According to HISS + transition-state theory with a kT/h prefactor, a regular Si-O bond near the interface of SiO2 on Si0.75Ge0.25(001) strained to Si (0.6 Å into the Si0.75Ge0.25 from interface 1, total charge 0, reaction: Si-O + H2 → Si-H + H-O) (remark: one path at one site in one model; not checked against measurements) has a base-10 logarithm of the reverse rate constant (s⁻¹) including zero-point energy at 125 °C of 4.6 and a base-10 logarithm of the reverse rate constant (s⁻¹) including zero-point energy at 400 °C of 8.2. At the r²SCAN + transition-state theory with a kT/h prefactor level, a Si dangling bond (backed by one Ge, one O and one Si) near the interface of HfO2/SiO2 on Si0.75Ge0.25(001) strained to Si (0.6 Å into the Si0.75Ge0.25 from interface 1, the upper (001) face of Si0.75Ge0.25 against SiO2, total charge 0, reaction: Si• + HF → Si-F + H) (remark: one path at one site in one model; the released atom ends up bonded, not free; not checked against measurements) shows a base-10 logarithm of the reverse rate constant (s⁻¹) including zero-point energy at 125 °C of -10.5 and a base-10 logarithm of the reverse rate constant (s⁻¹) including zero-point energy at 400 °C of -0.7. At the HSE06 + transition-state theory with a kT/h prefactor level, an O vacancy near the interface of amorphous Al2O3 on amorphous InGaZn4O7 (1.4 Å into the amorphous InGaZn4O7 from interface 2, total charge +1, reaction: H in the O vacancy → the vacancy + H on a nearby anion) (remark: one path at one site in one model; the products have a lower arrangement; not checked against measurements) shows a base-10 logarithm of the reverse rate constant (s⁻¹) including zero-point energy at 125 °C of 4.2 and a base-10 logarithm of the reverse rate constant (s⁻¹) including zero-point energy at 400 °C of 8.0. According to HISS + transition-state theory with a kT/h prefactor, a C DB backed by three Si atoms near the 4H-SiC(0001)/Al2O3 interface (1.0 Å into the 4H-SiC from interface 2, the C face, (000-1), of 4H-SiC against Al2O3, total charge 0, reaction: among the atoms of C• + H2, a step that breaks C-H and Al-H and forms C-H, Al-H and Al-H) (remark: one path at one site in one model; a more direct path may be much lower; the dangling bond's spin starts on another atom; an end point may not be fully relaxed; more than one step, with one saddle converged; the same calculation in HSE06 missed its lab check) has a base-10 logarithm of the reverse rate constant (s⁻¹) including zero-point energy at 125 °C of 5.3 and a base-10 logarithm of the reverse rate constant (s⁻¹) including zero-point energy at 400 °C of 8.6.